[HSE06] BN [F-43m], C on N's site next to S on N's site, charge +1, spin 1/2, about Cs symmetry, nucleus: B with 3 N at 1.54 to 1.55 Å and 1 C at 1.70 Å, 1.7 Å from the atom with the most spin: quadrupole coupling eQVzz/h of ¹¹B = 1.02 MHz, field-gradient asymmetry η = 0.13, net spin on the atom (in its Voronoi cell) = 0.124 electrons, net s spin on the atom (in its PAW sphere) = 0.009 electrons, net p spin on the atom (in its PAW sphere) = 0.090 electrons